DFT results

compound & symmetry & system & functional & result \\
\hline
Cu2ZnSiS2Te2 & Fmm2 & - & PBEsol & volume 22 Å³ per atom \\
LaPt3Sb (lanthanum platinum antimonide) & I4mm & - & PBEsol & elastic constant C33 221.9 GPa; elastic constant C44 50.64 GPa; Poisson's ratio (Hill average) 0.358; longitudinal speed of sound in a polycrystal 3.824 km/s; transverse speed of sound in a polycrystal 1.800 km/s; elastic Debye temperature 220.4 K \\
Sc2BiTe (scandium bismuth telluride) & R-3m & (11-20) surface plane, 4.2 Å film & PBEsol & work function 3.7 eV \\
MgIn3Sn2 & Cmmm & - & HSE06 & density of states within about 0.2 eV of the Fermi level 0.397 states/eV per atom \\